Simulation summary

## neutral Mg atom interacting with a neutral Ti atom in vacuum, lowest-lying electronic state obtained
scalar-relativistic r2SCAN results
highest occupied one-electron energy level at an internuclear separation of 0.45 Å: -5.45 eV
highest occupied one-electron energy level at an internuclear separation of 0.5 Å: -5.25 eV
highest occupied one-electron energy level at an internuclear separation of 0.6 Å: -4.91 eV
highest occupied one-electron energy level at an internuclear separation of 0.7 Å: -4.54 eV
highest occupied one-electron energy level at an internuclear separation of 0.8 Å: -3.54 eV
highest occupied one-electron energy level at an internuclear separation of 0.9 Å: -3.67 eV